First-principles data

isolated slab with 8 metal-atom layers built from bulk ferroelectric Pca21 HfO₂ in the (101) orientation, polar c axis, 3 O adsorbed as peroxide per 36 Å² cell on each surface / one-shot HSE06 on r²SCAN+rVV10 orbitals and geometries (remark: not checked against measurements; the bare film is only metastable) / change in ionization potential relative to the bare film (from the bulk VBM, averaged over both surfaces): 1.51 eV
a free-standing (010) film of 6 cation layers cut from monoclinic (P21/c) ZrO2, with 2 H2O taken up on each face per 27 Å² cell / one-shot HSE06 on r²SCAN+rVV10 orbitals and geometries (remark: not checked against measurements; sensitive to the arrangement of H) / change in ionization potential relative to the bare film (from the bulk VBM, averaged over both surfaces): -2.01 eV